Task: estimate the DD-PBE0 on HSE06 geometries result for Si at the Zr position complexed with Ge at the Zr position (Si<sub>Zr</sub>–Ge<sub>Zr</sub>) in monoclinic ZrO<sub>2</sub> (charge -1, spin 1/2, about C1 symmetry, nucleus: Zr with 7 O at 2.05 to 2.27 Å, 3.64 Å from the atom with the most spin) (remark: this charge is never the stable one; the isotropic part is numerically unsure by about 3 MHz; the isotropic part lacks core polarization).
Answer: a<sub>iso</sub>(⁹¹Zr) -5.12 MHz